First-principles data

PET-OMat-S (machine-learned potential) predicts that a neutral missing Ta atom in TaWC (P3m1) (27-atom cell, chemical potentials of the pure elements) has an E_form of 3.67 eV.